First-principles data

* LaYCo6 (space group R3m): r²SCAN La 5d projected DOS at the Fermi level (states/eV per La atom) 0.44, La 4f projected DOS at the Fermi level (states/eV per La atom) 0.077, Y 4d projected DOS at the Fermi level (states/eV per Y atom) 0.37, Co 3d projected DOS at the Fermi level (states/eV per Co atom) 0.80